Simulation summary

PET-OMAD-S (machine-learned potential) gives NbTiN2 in R3m a VRH shear modulus G of 46.66 GPa, a VRH Young's modulus of 130.6 GPa, an elastic stiffness constant C11 of 272.5 GPa, an elastic stiffness constant C12 of 181.8 GPa, an elastic stiffness constant C13 of 180.0 GPa and an elastic stiffness constant C33 of 323.9 GPa.
PBE predicts that BaAl₂SnO₆ in R32 has an orientationally averaged effective hole mass (harmonic average) of 1.200 mₑ.